{"compound": "orthorhombic WNbTe4", "space_group": "No. 35", "method": "rMS-RPBEl", "computed bandgap [eV]": 0.00}